DFT results

PrRe4Si2 (Cmmm, #65), (001)-oriented surface, outermost layer PrRe2, subsurface Re2Si2; r2SCAN meta-GGA; work function 3.89 eV
Nb6SbTe (Pm-3, #200), (100)-oriented surface, outermost layer a half layer of Nb, subsurface Nb2Te; r2SCAN meta-GGA; work function 3.66 eV
Sc2Rh5GaB2 (P4/mbm, #127), (110)-oriented surface, outermost layer a half layer of Ga, subsurface ScRh2; r2SCAN meta-GGA; work function 4.19 eV
ordered Hf0.5Zr0.5N (P63/mmc, #194), (10-11)-oriented surface, outermost layer a half layer of Hf, subsurface Zr; r2SCAN meta-GGA; work function 3.14 eV